1. substitutional H on an O site in amorphous gallium zinc oxide (Ga/Zn = 1/1), Fermi level at E_c, μ referenced to ½E[O2] and ½E[H2]: HSE06 (relaxed in HSE06) (remark: a learned potential made the glass; not checked against measurements) standard deviation of the defect formation energy across sites (q = +1) 0.38 eV
2. O vacancy with two H inside, in amorphous InGaZnO (cation ratio In:Ga:Zn = 4:1:1), Fermi level at E_c, μ referenced to ½E[O2] and ½E[H2]: HISS (remark: a learned potential made the glass; not checked against measurements) standard deviation of the defect formation energy across sites (q = +2) 0.39 eV, standard deviation of the defect formation energy across sites (q = 0) 0.44 eV
3. N on O's site in amorphous InGaZnO4 (cooled at 3 K/ps), Fermi level at the conduction band minimum, against ½N2 and ½O2: HSE06 (relaxed in HSE06) (remark: a learned potential made the glass; not checked against measurements, and a related check on crystals missed) standard deviation of the defect formation energy across sites (q = +1) 0.37 eV, standard deviation of the defect formation energy across sites (q = 0) 0.20 eV, standard deviation of the defect formation energy across sites (q = -1) 0.28 eV
4. V_O in a-In-Ga-Zn-O (In:Ga:Zn = 2:3:1), Fermi energy at E_C, chemical potential set by ½O2: DD-PBE0 (remark: a learned potential made the glass; not checked against measurements) standard deviation of the defect formation energy across sites (q = +2) 0.78 eV
5. V_O in a-In-Ga-O (In:Ga = 3:1), Fermi energy at E_C, chemical potential set by ½O2: DD-PBE0 (remark: a learned potential made the glass; not checked against measurements) standard deviation of the defect formation energy across sites (q = +2) 0.58 eV
6. Cl on O's site in amorphous In-Ga-Zn oxide (In:Ga:Zn = 1:2:1), Fermi level at the conduction band minimum, against ½Cl2 and ½O2: r²SCAN (remark: a learned potential made the glass; not checked against measurements) standard deviation of the defect formation energy across sites (q = +1) 0.55 eV
7. substitutional nitrogen impurity (N_O) in amorphous In-Ga-Zn-O of composition In:Ga:Zn = 5:1:3, Fermi level at E_c, μ referenced to ½E[N2] and ½E[O2]: r²SCAN (remark: a learned potential made the glass; not checked against measurements, and a related check on crystals missed) standard deviation of the defect formation energy across sites (q = +1) 0.34 eV, standard deviation of the defect formation energy across sites (q = -1) 0.41 eV
8. hydrogen interstitial (H_i) in amorphous In-Zn oxide with In:Zn = 1:5, Fermi energy at E_C, chemical potential set by ½H2: HISS (remark: a learned potential made the glass; not checked against measurements) standard deviation of the defect formation energy across sites (q = +1) 0.21 eV, width (standard deviation) of the distribution of formation energies over sites for charge -1 (hydride centers only at -1) 0.42 eV
9. F_O in amorphous In-Ga oxide (In:Ga = 1:1), Fermi level at E_c, μ referenced to ½E[F2] and ½E[O2]: HSE (remark: a learned potential made the glass; not checked against measurements; some sites trap no further electrons) standard deviation of the defect formation energy across sites (q = +1) 0.26 eV
10. an O vacancy holding one H in amorphous In-Ga-Zn oxide (In:Ga:Zn = 2:1:3), Fermi level at the conduction band minimum, against ½O2 and ½H2: HSE06 (relaxed in HSE06) (remark: a learned potential made the glass; not checked against measurements) standard deviation of the defect formation energy across sites (q = +1) 0.39 eV
11. Cl_O in amorphous In-Zn oxide (In:Zn = 1:1), Fermi level at E_c, μ referenced to ½E[Cl2] and ½E[O2]: r²SCAN (remark: a learned potential made the glass; not checked against measurements; some sites trap no further electrons) standard deviation of the defect formation energy across sites (q = +1) 0.31 eV
12. interstitial F in amorphous Ga-Zn oxide (Ga:Zn = 1:5), Fermi level at the conduction band minimum, against ½F2: r²SCAN (remark: a learned potential made the glass; not checked against measurements) standard deviation of the defect formation energy across sites (q = -1) 0.25 eV
13. substitutional H on an O site in amorphous indium gallium oxide (In/Ga = 1/2), Fermi level at E_c, μ referenced to ½E[O2] and ½E[H2]: HSE (remark: a learned potential made the glass; not checked against measurements; some of its traps are shallow in r2SCAN, and may ionise in a larger cell) standard deviation of the defect formation energy across sites (q = -1) 0.58 eV
14. V_O containing one H in amorphous In_1Ga_3Zn_6O_x, Fermi level at E_c, μ referenced to ½E[O2] and ½E[H2]: HSE (remark: a learned potential made the glass; not checked against measurements) standard deviation of the defect formation energy across sites (q = +1) 0.35 eV
15. hydrogen interstitial defect in amorphous In-Ga-Zn oxide of metal composition In:Ga:Zn = 2:2:1, Fermi energy at E_C, chemical potential set by ½H2: DD-PBE0 (remark: a learned potential made the glass; not checked against measurements) standard deviation of the defect formation energy across sites (q = +1) 0.25 eV, width (standard deviation) of the distribution of formation energies over sites for charge -1 (hydride centers only at -1) 0.41 eV
16. V_O containing one H in amorphous In_3Ga_1Zn_2O_x, Fermi level at E_c, μ referenced to ½E[O2] and ½E[H2]: DD-PBE0 (remark: a learned potential made the glass; not checked against measurements; some of its traps are shallow in r2SCAN, and may ionise in a larger cell) standard deviation of the defect formation energy across sites (q = -1) 0.55 eV